Simulation summary

r²SCAN gives WMoN2 (space group P3m1) (-2% biaxial strain in the (10-10) plane) an average DOS within approximately ±0.2 eV of the Fermi level of 0.651 states/eV per atom.

GGA-PBE predicts that ScInGa<sub>2</sub>O<sub>6</sub> (space group R3, #146) has a directionally averaged hole effective mass (harmonic mean) of 2.109 m_e.